First-principles data

At the LAK on r2SCAN geometries level, an O atom (bonded to 3 Ga; 2.92 Å from the defect) at interstitial H (charge +1; as a hydroxyl; nearest metals Ga at 2.4 Å, Ga at 2.4 Å, Ga at 2.6 Å, Ga at 2.7 Å and Ga at 3.4 Å) in Ga₂O₃ with an amorphous structure (remark: such values missed their lab check; a learned potential made the glass) shows a C_Q(¹⁷O) of 5.22 MHz. At the r2SCAN on HSE06 geometries level, S on Si's site next to interstitial N in diamond cubic Si (Fd-3m) (charge 0, spin 1/2, about Cs symmetry, nucleus: N with 3 Si at 1.71 to 1.77 Å, part of the defect, 5.34 Å from the atom with the most spin) (remark: the cell is far too small for this state; in a test radical the isotropic part was over 25% off the all-electron value) shows an isotropic part of the nitrogen-14 hyperfine tensor of 0.96 MHz and a ¹⁴N anisotropic hyperfine constant b (A∥ = a + 2b) of 0.19 MHz. According to ωB97X-D3(BJ), gaseous GaMe2(hmds)⁻ (doublet, anion of: (bis(trimethylsilyl)amido)dimethylgallium) has a gallium–carbon distance (centre to ligand) of 2.033 angstrom, a Ga–N interatomic distance of 2.006 angstrom, a C–Ga–C interatomic angle of 115 °, a C-Ga-N bond angle (min.) of 107 ° and a largest ∠C–Ga–N of 109 °. At the r2SCAN+rVV10 level, the band of the rock of CH2 bonded to two C (mixed with the rock of CH3 bonded to C; the higher in wavenumber of 2 such; one mode per cell) at the reacting site after the step Ru(EtCp)2 → C14H17Ru* + H* (Ru(EtCp)2 dissociates at a C-H bond of an ethyl's CH3) on bare Ir(111) (1.0 nm² cell) (remark: not checked against measurements; the product may have lower forms) shows an IR intensity per cell with the field normal to the surface of 0.0 km/mol. According to HSE06, vanadium incorporated on the zirconium sublattice in monoclinic zirconia (charge 0, spin 1/2, about C1 symmetry, nucleus: V with 6 O at 1.76 to 2.35 Å, part of the defect and with the most spin) (remark: not checked against measurements) has a ⁵¹V quadrupolar coupling constant of -10.2 MHz and a nuclear quadrupole coupling asymmetry η of 0.48. According to r2SCAN on r2SCAN+rVV10 geometries, a freestanding (110)-oriented rutile GeO₂ (P42/mnm) film 4 cation layers thick ((2×1) surface cell of 36 Å², 4 HF adsorbed per side) (remark: not checked against measurements) has a surface energy σ (mean of both faces, relative to the crystal and free HF at 0 K) of -0.84 J/m², an excess energy over bulk rutile (space group P42/mnm) and isolated HF at 0 K of -233.5 meV per cation and an E_ads per HF on the clean slab (negative if exothermic) of -1.114 eV. At the ωB97M-V/SMD//B3LYP-D4 level, the intermediate (INT) along the aqueous-phase pathway for Si–O bond breaking by F⁻ in the Si(OH)₃-OSi(OH)₂F cluster model of SiO₂ (3 further explicit waters, etchant at 1 mol/L, associative path; at this point: adduct) shows a Si–O(leaving group) Wiberg bond index of 0.55, an IAO atomic charge at the Si centre of 1.91 e, a partial charge on the leaving oxygen from intrinsic atomic orbital analysis of -1.04 e and a Wiberg bond order of the new Si–F bond of 0.47. At the HSE06-D3(BJ)//r2SCAN+rVV10 level, the reaction Hf(NMe2)3* + F* + HNMe2(g) → Hf(NMe2)4* + HF(g) at a top Hf atom (originally bonded to 6 F; already out on the surface, 6.3 Å from its lattice site) on fluorinated monoclinic HfO2(-111), with 18.3 F per nm² (in a rebuilt form of the surface, 1.31 nm² cell) (remark: not checked against measurements; includes a rearrangement of the surface; the surface has many rebuilt forms, and lower ones may exist; the surface is metastable, as it has a lower form) shows a ligand uptake energy (negative = exothermic) of 0.85 eV. According to r2SCAN+rVV10, the band of the antisymmetric Si-N stretch of N bonded to Hf and two Si (one mode per cell) at the reacting site before the step N-HfCl2(NH2)* + NH3 → N-HfCl(NH2)2* + HCl (earlier: HfCl4 binds at N-H and loses Cl as HCl, then NH3 replaces the grafted group's Cl with NH2, releasing HCl) on β-Si₃N₄(0001) covered with NH₂ (6.0 nm⁻²) and NH (6.0 nm⁻²) (simulation cell of 1.5 nm²) (remark: not checked against measurements) has an IR intensity per cell with the field normal to the surface of 46 km/mol. According to LAK on r2SCAN geometries, an O atom (bonded to 3 Ga; 3.72 Å from the defect) at interstitial H (charge -1; as H on metal; nearest metals Ga at 1.6 Å, Ga at 1.7 Å, Ga at 2.7 Å, Ga at 3.1 Å and Ga at 3.1 Å) in amorphous indium-gallium oxide (1:5 In:Ga) (remark: such values missed their lab check; a learned potential made the glass; usually not the lowest form at this charge) has a C_Q(¹⁷O) of 5.80 MHz. According to PBEsol on rescaled r2SCAN geometries, an unsupported 0.69-nm-thick nanosheet with (100) faces, made of NbAs (niobium arsenide) (No. 109) (slab of 4 atomic layers, ordered Cl adlayer (2.4 atoms/nm²) on the top surface, 300 K, transport along [010]) (remark: not checked against measurements; a slightly lower magnetic state may exist) has a conductance per unit width in the ballistic limit of 3.01 G₀/nm, a conductance per unit cross-section in the ballistic limit of 0.339 ×10¹⁵ S/m², a ballistic conductance per area normalized to the bulk value of 6.25 and an electrical conductivity normalized to the bulk value for the same constant relaxation time of 2.83. At the RPBE on r2SCAN geometries level, osmium incorporated on the silicon sublattice in RuSi (ruthenium monosilicide) (No. 221) (rich limits from the elemental reference phases or the onset of spontaneous vacancy formation, neglecting secondary compound phases) (remark: not checked against measurements; may not be converged with the cell's size) shows a heat of solution of bulk osmium at the Ru-rich limit of 3.39 eV and a heat of solution of bulk osmium at the Si-rich limit of 3.86 eV. At the PBEsol on r2SCAN geometries level, silicon incorporated on the carbon sublattice in Ta₂AlC (tantalum aluminum carbide) (No. 194) (remark: not checked against measurements) shows a solution energy of Si relative to bulk Si and diamond of 3.92 eV. At the r2SCAN+rVV10 level, the polar Pca2₁ phase of Hf₀.₅Zr₀.₅O₂ with 3.12 cat.% Ca and 6.25 cat.% Ta (zero stress, one Zr₁₅Hf₁₄Ta₂CaO₆₄ special quasirandom structure (SQS)) shows a direction-averaged clamped-strain static permittivity of 23.4, a clamped static relative permittivity along a (long axis) of 20.5, a clamped static relative permittivity along b of 25.5 and a clamped static relative permittivity along the polar axis c of 24.1. At the HSE06-D3(BJ)//r2SCAN+rVV10 level, the reaction Hf* + 4 F* + Sn(acac)2(g) → Hf vacancy + HfF3(acac)(g) + SnF(acac)(g) at a top Hf atom (originally bonded to 6 F) on HfF4(-111) (1.78 nm² cell) (remark: r2SCAN+rVV10 missed its lab check on which materials etch) shows an overall reaction energy, normalized per atom removed of 2.27 eV. According to DD-r2SCAN, N on O's site next to Si on Al's site in rhombohedral LaAlO3 (R-3c) (in its lowest form at each charge) (remark: rough, as the host's stress is far from linear; not checked against measurements) has a defect relaxation volume in charge state +1 at EF = E_VBM of -2.3 Å³ and a relaxation volume in charge state +1 with the Fermi level at the conduction band minimum of -3.6 Å³. According to DD-r2SCAN, zinc incorporated on the titanium sublattice in anatase (titanium dioxide) (spin magnetic moments of 1 and 0 μB in charge states -1 and -2, respectively) (remark: one charge is never the lowest (negative U); such values missed their lab check) has a 1D effective phonon energy ħΩ, charge -1, -1/-2 CCD of 38 meV, a Franck–Condon shift dFC in charge state -2, from the geometry of charge state -1 of 1.57 eV, a Huang–Rhys factor S for relaxation in charge state -2 from the geometry of charge state -1 of 33, a 1D effective phonon energy ħΩ, charge -2, -1/-2 CCD of 44 meV and a photoluminescence linewidth at 0 K for recombination of a conduction-band electron with the defect in charge state -1 of 0.63 eV. According to B3LYP-D4/C-PCM, the first transition state in the aqueous cleavage of the Hf-O bond of Hf(OH)3-OHf(OH)3 (a cluster model of HfO2) by F⁻ (3 further explicit waters, etchant at 1 mol/L, a path on which the metal first binds the new group; at this point: Hf-F forms) has an imaginary-mode frequency νi (magnitude) of 49 cm-1 and an entering group–reaction centre–leaving group angle of 91 °. According to r2SCAN, a vacancy–phosphorus defect pair (V_{Ga}–P_{N}) in alpha-gallium nitride (spin magnetic moments of 1 and 0 μB in charge states -2 and -3, respectively) (remark: the same atoms are lower as another defect; one charge would lose its carrier to a band; such energies were too low in their lab check) has an E_abs for electron photoemission to the conduction band from q = -3 (vertical) of 0.34 eV and a vertical emission energy for recombination of a valence band hole with the defect in charge state -3 of 2.03 eV. According to ωB97X-D3(BJ), the transition state of the gas-phase abstraction Ru(acac)3 + CH3 → Ru(CH3C(O)CHC(CH2)O)(acac)2 + CH4 (triplet path; acac: acetylacetonate) has an absolute frequency of the imaginary mode of 1683 cm-1, a Σq_Hirshfeld (atoms of reactant 1) of -0.01 e and an α minus β electron population on the first reactant's atoms of 1.46. According to RPBE, WC (tungsten carbide) (No. 187) (WC prototype, fully relaxed shear in the (101̄1)[1̄21̄0] slip system) (remark: not checked against measurements) has an engineering shear strain at peak shear stress of 19.5 %. At the HSE06 ΔSCF on r2SCAN+rVV10 geometries level, an O atom (bonded to C and Si, and to Hf of the surface) of intact adsorbed SiMe3(OMe) on clean m-HfO₂(1̄11) (coverage = 0.76/nm2) (remark: not checked against measurements) shows a core-level O 1s binding-energy shift (relative to O bonded to C and Si in gaseous SiMe3(OMe)) of 0.72 eV. At the r2SCAN + one-dimensional multiphonon theory with HSE06 coupling level, Mo on In's site next to a vacancy of In in bixbyite In2O3 (Ia-3) (on the In site with 6 O neighbours at a mean 2.18 Å and the In site with 6 O neighbours at a mean 2.19 Å, net spin 1 μB at charge +1 and 0 μB at charge 0) (remark: one charge is never the lowest (negative U); the host also self-traps holes; such values missed their lab check badly, and real capture can be far faster) shows a hole capture cross section by direct multiphonon emission at 300 K for the defect in charge state 0 of 6.7e-15 cm². At the harmonic transition-state theory on r2SCAN+rVV10//rev-vdW-DF2 level, the reaction SiH3CH3* → CH3* + SiH3* on Si-terminated PtSi(011) (axes b < a < c) precovered with 15.8 Si per nm² (1.58 nm² cell) (remark: the same calculation in rev-vdW-DF2 missed its lab check on clean surfaces' barriers; the search may have missed a lower arrangement of the layer) shows a base-10 logarithm of the forward reaction rate constant in s⁻¹ at 200 °C of -8.1, a base-10 logarithm of the forward reaction rate constant in s⁻¹ at 300 °C of -4.7, a base-10 logarithm of the forward reaction rate constant in s⁻¹ at 400 °C of -2.2 and a log10 of the reaction probability per gas-surface collision at 300 °C of -16.8. According to HSE06 on r2SCAN geometries, CuI (copper(I) iodide) (No. 216) (fully relaxed (111)[1̄1̄2] shear deformation) (remark: the same calculation in r2SCAN missed its lab check) has an ideal shear strength (estimated at the r2SCAN peak strain) of 3.68 GPa. According to ωB97M-V/SMD//B3LYP-D4, the reaction of GeH₃-OH with OH⁻ in water that cleaves its Ge-O bond (3 extra explicit H2O, [etchant] = 1 M, associative pathway) (remark: this method missed its lab check) has a gas-phase electronic component of the free-energy barrier at 25 °C of -50.1 kJ mol⁻¹, a solvation part of ΔG_act (continuum model, T = 25 °C) of 38.5 kJ mol⁻¹, a ZPE part of the Gibbs barrier (25 °C) of 3.4 kJ mol⁻¹, a thermal contribution to the activation enthalpy (excluding zero-point energy) at 25 °C of -2.2 kJ mol⁻¹ and an activation entropy term −TΔS‡ at 25 °C of 49.6 kJ mol⁻¹. According to r2SCAN+rVV10 on r2SCAN geometries, an extra Be atom in hydrogenated amorphous silicon nitride (SiN:H) with 20% H (charge 0, mean over cells) (remark: not checked against measurements; the glass is a bond-switching model; a lower path may be missing; may be too low, as a lower state was found; the guest binds to a flaw of the glass in some cells) has a migration barrier over 10 Å from the lowest-energy site of 2.96 eV. According to PBEsol on r2SCAN geometries, Ge on W's site in amorphous Ru46W28N26 (mean over sites) (remark: not checked against measurements; a learned potential made the glass; some hops end in hardly any well; only 2 sites gave a value; sites were chosen for an easy hop of the host's atom) has a vacancy exchange barrier with a neighboring W vacancy of 0.58 eV. At the HSE06 on r2SCAN geometries level, a Ga atom (bonded to 5 O; 3.73 Å from the defect) at interstitial H (charge +1; as a hydroxyl; nearest metals Ga at 2.5 Å, Ga at 2.5 Å, Ga at 2.8 Å, Zn at 3.1 Å and Zn at 3.3 Å) in amorphous gallium-zinc oxide (5:1 Ga:Zn) (remark: such values missed their lab check; a learned potential made the glass; the sign means little, as η is near 1) shows a ⁷¹Ga QCC (C_Q) of -23.9 MHz. At the transition-state theory on r2SCAN+rVV10 with PBEsol's prefactor level, a single Fe atom adsorbed at a close-packed step of V(110) (remark: this method missed its lab check on barriers; the adatom is metastable, as it's lower once it enters or rearranges the surface; functionals disagree on its spin; only a scale, as the barrier is under 3 kT) shows an on-terrace surface-diffusion hopping rate per path at 250 °C of 2.2e+11 s⁻¹ and an on-terrace surface-diffusion hopping rate per path at 400 °C of 4e+11 s⁻¹. According to LAK on r2SCAN geometries, an O atom (bonded to 4 In; 3.68 Å from the defect) at interstitial H (charge +1; as a hydroxyl; nearest metals Zn at 2.4 Å, Zn at 2.5 Å, Zn at 2.5 Å, In at 2.8 Å and Zn at 2.9 Å) in amorphous indium-zinc oxide (2:1 In:Zn) (remark: such values missed their lab check; a learned potential made the glass) has a C_Q(¹⁷O) of 2.48 MHz. According to transition-state theory on RPBE, a single Au adatom at a close-packed step of Ni(100) (remark: the same calculation in r2SCAN+rVV10 missed its lab check on barriers; the prefactor is assumed, and may be tenfold off) has a kex,down per path (T = 25 °C) of 3.9e-05 s⁻¹, a kex,down per path (T = 100 °C) of 0.085 s⁻¹, a kex,down per path (T = 250 °C) of 550 s⁻¹ and a kex,down per path (T = 400 °C) of 71000 s⁻¹.